compound & symmetry & method & remark & energy relative to the composition-weighted average of AgIn$_{2}$AsTe$_{2}$ and AgIn$_{2}$PTe$_{2}$ in their I$\bar{4}$m2 forms [meV/atom] \\
\hline
orthorhombic Ag$_{2}$In$_{4}$AsPTe$_{4}$ & C222, #21 & HSE06 & doubtful: it includes the strain energy of another functional's geometry & -0.039 \\